{"compound": "SiO2(101) (α-cristobalite) with 4.9 F nm⁻²", "system": "ligand transfer F* + SiHCl(CH3)2 → Cl* + SiHF(CH3)2, which hands Cl to a top Si atom (originally bonded to 3 O and 1 F), in-plane supercell area: 1.63 nm2", "method": "ωB97M-V//r2SCAN+rVV10", "remark": "not checked against measurements", "adsorption energy of the reactant in the initial state, negative when bound [eV]": -0.43, "reaction energy at infinite separation of both reactants and products [eV]": 0.12, "energy change from the separated reactants to the products as adsorbed, desorption not included [eV]": -0.17, "desorption energy (E_des) of the gas-phase product [eV]": 0.29}
{"compound": "reactant-complex minimum on the gas-phase potential energy surface for the oxidative addition RhCl(CO) + CH4 → RhH(CH3)Cl(CO)", "system": "2S+1 = 3", "method": "ωB97X-D3(BJ)", "remark": "a structure keeps a stray imaginary mode", "S_rel (298 K, 1 bar, separated reactants as zero) [J/(mol K)]": -81.9, "Σq_Hirshfeld (atoms of reactant 1) [e]": -0.04, "net spin population on the first reactant fragment": 1.95}
{"compound": "the reaction Cu(hfac)* → Cu* + hfac* on Al-terminated θ-CuAl2(001)", "system": "hfac: hexafluoroacetylacetonate", "method": "RPBE//rev-vdW-DF2", "remark": "this method puts whole depositions too far uphill; the surface itself rearranges", "reaction energy at infinite separation of the adsorbed species [eV]": -0.18}
{"compound": "2×1-reconstructed Si(100) slab with both atoms of every dimer singly H-terminated", "system": "surface Si atom (bonded to H and 2 Si, and to O of the adsorbate; 0.1 Å above the adsorbate-free surface's top heavy atom; one of 2 alike) beside reacted N2O (split into N2 (with no bond to the surface) and O (on Si)), θ = 0.85 nm⁻²", "method": "r2SCAN ΔSCF on r2SCAN+rVV10 geometries", "remark": "other products may be lower", "EB(Si 2p3/2) (adsorbate-free surface E_vac = 0, calibrated to one experimental line) [eV]": 105.04, "ΔEB(Si 2p3/2) relative to the substrate line [eV]": 1.19, "ΔBE_initial(Si 2p3/2) vs. substrate peak [eV]": 0.53, "core-hole screening contribution to the Si 2p3/2 BE shift relative to the substrate signal [eV]": 0.66}